Computed values

Within rev-vdW-DF2, the band of the skeletal bend at CH bonded to two C and Pt (mixed with the symmetric Pt-C stretch of CH3 bonded to Pt; the higher in wavenumber of 2 such; one mode per cell) at the reacting site after the step Pt(MeCp)Me3 → Pt(MeCp)Me2* + Me* on Ru(0001) with 0.25 ML of O in hcp hollows, (2×2) (cell area 1.0 nm²) (remark: not checked against measurements; the product may have lower forms) is found to have an infrared intensity per cell for polarization perpendicular to the surface of 0.8 km/mol.

The band of the symmetric Si-H stretch of SiH2 bonded to two O (one mode per cell) at the reacting site after the step O-SiH2(NEt2)* + H2O → O-SiH2(OH)* + HNEt2 (earlier: SiH2(NEt2)2 binds at O-H and loses NEt2 as HNEt2) on a-InGaZnO4 (6.9 OH/nm²) (cell area 1.2 nm²) was studied in r2SCAN+rVV10 (remark: not checked against measurements; one small patch, and a learned potential made the glass; the product may have lower forms), where its infrared intensity per cell for polarization perpendicular to the surface equals 2.4 km/mol.

The band of the Si-O stretch of OH bonded to Si and Zr (one mode per cell) at the reacting site after the step Zr-O-H* + Hf(NMe2)4 → Zr-O-Hf(NMe2)3* + HNMe2 (earlier: ZrCl4 binds at O-H and loses Cl as HCl, then H2O replaces the grafted group's Cl with OH, releasing HCl (three times)) on α-cristobalite SiO2(101) with 4.9 single silanols per nm² (1.6 nm² cell) was studied in rev-vdW-DF2 (remark: not checked against measurements; the product may have lower forms), where its infrared intensity per cell for polarization perpendicular to the surface equals 19 km/mol.

Within rev-vdW-DF2, the band of the bend of NH bonded to two Mo and N (the higher in wavenumber of 2 such; one mode per cell) at the reacting site after the step N2H4 → NHNH2* + H* (N2H4 dissociates at a bond to H) on clean Mo(110) (cell area 1.1 nm²) (remark: not checked against measurements; the product may have lower forms) is found to have an infrared intensity per cell for polarization perpendicular to the surface of 0.0 km/mol.

The band of the antisymmetric Mo-Cl stretch of Cl bonded to Mo (mixed with the skeletal bend at Mo bonded to four Cl and N; one mode per cell) at the reacting site before the step N-MoCl4* + NH3 → N-MoCl3(NH2)* + HCl (earlier: MoCl5 binds at N-H and loses Cl as HCl; one surface proton had also moved) on β-Si3N4(0001) with 6.0 NH2 and 6.0 NH per nm² (1.5 nm² cell) was studied in PBEsol (remark: not checked against measurements; less sure, as it couples to atoms that were held), where its infrared intensity per cell for polarization perpendicular to the surface equals 0.8 km/mol.

Within PBEsol, the band of the symmetric Si-C stretch of CH3 bonded to Si (one mode per cell) at the reacting site after the step O-H* + SiMe3(NMe2) → O-SiMe3* + HNMe2 on amorphous HfO2 with 6.7 OH per nm² (1.2 nm² cell) (remark: not checked against measurements; one small patch, and a learned potential made the glass; the product may have lower forms) is found to have an infrared intensity per cell for polarization perpendicular to the surface of 0.3 km/mol.

The band of the scissor of CH2 bonded to C and Ir (one mode per cell) at the reacting site before the step ZnEt* → Zn* + Et* (earlier: ZnEt2 dissociates at its bond to Et) on bare Ir(111) (1.0 nm² cell) was studied in rev-vdW-DF2 (remark: not checked against measurements), where its infrared intensity per cell for polarization perpendicular to the surface equals 0.1 km/mol.

The band of the Si-H stretch of SiH bonded to three Si (one mode per cell) at the reacting site before the step O-H* + O-HfCl3* → (O)2HfCl2* + HCl (earlier: HfCl4 binds at O-H and loses Cl as HCl) on (OH + H)/Si(100)-(2×1) with one pair on every dimer and all pairs oriented alike along the row (cell area 1.2 nm²) was studied in rev-vdW-DF2 (remark: not checked against measurements), where its infrared intensity per cell for polarization perpendicular to the surface equals 6.6 km/mol.